We ran r2SCAN meta-GGA on O substituting for Cu in an off-center position in Cu-Al compound Cu2Al3 in P-3m1 (remark: not checked against measurements) and found that its formation energy relative to that of O's most stable site (extreme Cu-rich limit, where a native defect costs no energy) is 0.00 eV, its formation energy relative to that of O's most stable site (extreme Al-rich limit, where a native defect costs no energy) is 0.00 eV and its formation energy relative to that of O's most stable site (chemical potentials midway between their two extremes) is 0.00 eV.
When interstitial O in CaSi in Cmcm is calculated with r2SCAN meta-GGA (remark: not checked against measurements), the formation energy relative to that of O's most stable site (extreme Ca-rich limit, where a native defect costs no energy) is 0.55 eV, the formation energy relative to that of O's most stable site (extreme Si-rich limit, where a native defect costs no energy) is 0.00 eV and the formation energy relative to that of O's most stable site (chemical potentials midway between their two extremes) is 0.00 eV.
We ran DFT (PBEsol) on interstitial O in NiSi in Pnma (remark: not checked against measurements) and found that its formation energy relative to that of O's most stable site (extreme Ni-rich limit, where a native defect costs no energy) is 0.32 eV, its formation energy relative to that of O's most stable site (extreme Si-rich limit, where a native defect costs no energy) is 2.19 eV and its formation energy relative to that of O's most stable site (chemical potentials midway between their two extremes) is 1.16 eV.
We ran r2SCAN meta-GGA on O substituting for Si in an off-center position in titanium silicide (TiSi2) in Cmcm (the 4c Si site whose nearest neighbor is Si at 2.51 Å) (remark: not checked against measurements) and found that its formation energy relative to that of O's most stable site (extreme Ti-rich limit, where a native defect costs no energy) is 0.42 eV, its formation energy relative to that of O's most stable site (extreme Si-rich limit, where a native defect costs no energy) is 1.59 eV and its formation energy relative to that of O's most stable site (chemical potentials midway between their two extremes) is 0.42 eV.
When interstitial O in CoSi2 in Fm-3m is calculated with RPBE (remark: not checked against measurements), the formation energy relative to that of O's most stable site (extreme Co-rich limit, where a native defect costs no energy) is 0.00 eV, the formation energy relative to that of O's most stable site (extreme Si-rich limit, where a native defect costs no energy) is 0.73 eV and the formation energy relative to that of O's most stable site (chemical potentials midway between their two extremes) is 0.28 eV.
When interstitial O in ZrAl in Cmcm is calculated with DFT (PBEsol) (remark: not checked against measurements), the formation energy relative to that of O's most stable site (extreme Zr-rich limit, where a native defect costs no energy) is 0.00 eV, the formation energy relative to that of O's most stable site (extreme Al-rich limit, where a native defect costs no energy) is 0.00 eV and the formation energy relative to that of O's most stable site (chemical potentials midway between their two extremes) is 0.00 eV.